Computed values

| formula | space group | theory | result |
|---|---|---|---|
| Ba2Bi2O2S3 | C2/m | PBEsol | static dielectric constant 40.8 |
| RbMgBi | P4/nmm | PBEsol+D3 | hole mass (harmonic mean over directions) 0.397 m_e |
| Cu2HgPbS4 | I-42m | PET-OMat-S (machine-learned potential) | volume 22.8 Å³ per atom |
| Cd2Si3GeO10 | P-1 | PBEsol | bulk modulus 152 GPa |